Calculated properties

Lu4SeS3 (Cmmm); PET-OMAD-S (machine-learned potential) (remark: without LO-TO splitting); highest optical phonon frequency at Γ: 321 cm^-1
AuMnS2 (C2/c); PBEsol; volume per atom: 16.4 Å³ per atom
Ga4Se3S (P63mc), at 4.5 GPa; rev-vdW-DF2; volume per atom: 21.7 Å³ per atom
Ti2WZr2C5 (R3m), -1% uniaxial strain along [0001]; r²SCAN; volume per atom: 11.3 Å³ per atom
RuTlCsF6 (F-43m); PBEsol; ΔE_f: -2.07 eV atom⁻¹
ScSi2 (Cmcm); r²SCAN; crystallographic density D_x: 3.327 g/cm3; mean NN distance: 2.571 Å; lattice parameter a: 3.740 Å; b-axis length: 14.71 Å; unit-cell edge length c: 3.669 Å; ⟨d_NN⟩ (Sc site, 10-fold coordination): 2.818 Å
HfSiO4 (Cmmm); HSE06; calculated minimum direct band gap: 3.567 eV; m_h* (harmonic average over directions): 1.617 m0
Pb9SnSi2 (P-4m2); r²SCAN; volume per atom: 37.3 Å³ per atom
TiMgInCl6 (P312), on the lattice of InCdTiCl6; PBEsol; mean NN distance: 2.519 Å; ⟨d_NN⟩ (Mg site, 6-fold coordination): 2.528 Å
LuBaP2O8 (P-3m1), +1% biaxial strain in the (0001) plane; BEEF-vdW; DOS near E_F (about ±0.4 eV): 0.834 states/eV per atom; strain energy: 1.328 meV per atom; average in-plane stress (tensile positive): 1.396 GPa
Ta2NiF12 (P-1); rVV10; VRH shear modulus G: 16.35 GPa; VRH-averaged elastic modulus E: 39.50 GPa; maximum spin magnetic moment on a single atom: 1.719 μ_B; ν (Hill average): 0.208
AsNi2GaO6 (R3); PBEsol; volume per atom: 9.5 Å³ per atom